DFT results

* the reaction MoF6* → MoF5* + F* on Si-terminated tetragonal MoSi2(112) precovered with 7.3 F per nm², 1.24 nm² cell: rev-vdW-DF2 (remark: the surface itself rearranges; the layer rearranges into a higher form than its reference, and a lower one may exist; may include a further rebuilding of the surface; the saddle is mainly another motion than the bond's breaking) Mo-F distance in the transition state (breaking bond) 3.20 Å, magnitude of the transition state's imaginary frequency (rigid slab) 30 cm-1, net Bader charge on the adsorbate in the transition state -1.50 e, zero-point correction to the forward barrier 0.00 eV